Simulation summary

GGA-PBE gives the (112̄0) surface of Cd₂Be₂S₃Te [P3m1] (3.9 Å thick film) an electron affinity of 3.29 eV.
r²SCAN predicts that a tin substitutional on tantalum (Sn(Ta)) in C15 TaV₂ [Fd3̄m] (1-in-8 replacement) has a mean density of states in a window of roughly ±0.4 eV centred on E_F of 1.101 states/eV per atom.
MACE-MPA-0 (machine-learned potential) gives TaRu₂Al [P4/mmm] a bulk modulus B_0 of 268 GPa.
GGA-PBE predicts that the (001) surface of scheelite-type lead molybdate (12.3 Å thick film) has a surface energy σ of 0.21 J/m^2.
vdW-DF2 gives TiV3O8 [P2/m] a mean density of states in a window of roughly ±0.4 eV centred on E_F of 0.451 states/eV per atom, a spin polarisation of the electronic states near the Fermi level of 94.38 % and a maximum atom-resolved spin moment of 1.177 μB.
GGA-PBE gives the (010) surface of wolframite-type magnesium tungstate [P2/c] (17.3 Å thick film) a valence band maximum below the vacuum level of 6.95 eV.
GGA-PBEsol gives the (010) surface of KLaC₂O₆ [Cm] (7.8 Å thick film) an average nearest-neighbor distance of 1.536 angstrom, a slab thickness d between the centres of the outermost atoms of 7.462 angstrom and a shortest interatomic contact of 1.241 angstrom.
GGA-PBEsol predicts that the (110) surface of zinc blende cadmium selenide [F4̄3m] (12.9 Å thick film) has a surface energy σ of 0.34 J/m^2.
GGA-PBEsol gives the (010) surface of HfTiN₂ [Pmmn] (4.4 Å thick film) a surface energy σ of 1.63 J/m^2.
GGA-PBEsol predicts that an aluminum substitutional on iron (Al(Fe)) in ScBi₂FeO₆ [R3] (1-in-4 replacement) (remark: not the ground state) has a net magnetic moment of the simulation cell (spin only) of 15 μB and a maximum atom-resolved spin moment of 3.679 μB.
GGA-PBEsol predicts that the (112̄0) surface of ZrTiN₂ [R3̄m] (6.2 Å thick film) has a mean density of states in a window of roughly ±0.2 eV centred on E_F of 0.495 states/eV per atom.
DFT-LDA gives Co3Ni2Si10 [C2/m] a mean density of states in a window of roughly ±0.4 eV centred on E_F of 0.236 states/eV per atom.
HSE gives a lead substitutional on indium (Pb(In)) in InGaSe₂ [P6̄m2] (1-in-8 replacement) (remark: doubtful) a net magnetic moment of the simulation cell (spin only) of 0.498 μB and a maximum atom-resolved spin moment of 0.097 μB.
GGA-PBE predicts that sodium thioarsenate (Na₃AsS₄) [P4̄2₁c] has a volume of 22.7 Å^3/atom.
PW91 gives C15 LaRu2 [Fd-3m] a mean density of states in a window of roughly ±0.4 eV centred on E_F of 1.445 states/eV per atom.
r²SCAN gives the (100) surface of D023 titanium trialuminide (3.9 Å thick film) a surface energy σ of 1.89 J/m^2.
PBE+D3(BJ) predicts that InSbSe₃ [R3m] has a single-crystal elastic constant C33 of 41.72 GPa, a single-crystal elastic constant C44 of 12.89 GPa, a ν_H of 0.304 and a hole effective mass (harmonic mean over directions) of 0.380 m0.
DFT-LDA gives the (010) surface of TaWGe₂Si₂ [Amm2] (7.0 Å thick film) a calculated bandgap of 0.00 eV.
r²SCAN predicts that a neutral boron vacancy (V(B)) in InBP₂ [R3m] (supercell of 28 atoms) (remark: doubtful: the average over energy may be far from the value at the Fermi level itself, and can even change the other way) has a mean density of states in a window of roughly ±0.4 eV centred on E_F of 0.113 states/eV per atom.
GGA-PBE gives a hafnium substitutional on zirconium (Hf(Zr)) (site 2 of 2) in Zr₂GeSiO₈ [I4̄] (1-in-4 replacement) (remark: doubtful) a ΔE_sub of -0.06 eV.
GGA-PBE gives a neutral Ti-on-Mo antisite in TiNbMo2 [C2/m] (32-atom cell) a mean density of states in a window of roughly ±0.4 eV centred on E_F of 1.076 states/eV per atom.
EAM (force field) gives the (112̄0) surface of Cu₄Al₃ [R3̄m] (5.4 Å thick film) a surface energy σ of 1.22 J/m^2.
r2SCAN+D3(BJ) predicts that an isolated sheet of Sb₃GaSe₃STe₂ (remark: doubtful: it includes the strain energy of another functional's geometry) has a ΔE_mix vs. isostructural 2D Sb₃GaSe₄Te₂ and 2D Sb₃GaS₄Te₂ of -4.107 meV/atom.
r²SCAN gives a tungsten substitutional on titanium (W(Ti)) in ZrTiSi₄ [F222] (with 25% tungsten) an a of 4.937 angstrom, a b lattice parameter of 8.454 angstrom, a c-axis length of 8.735 angstrom, an average distance from the dopant site to its 10 nearest neighbors of 2.743 angstrom and a relative change in volume per atom of -1.080 %.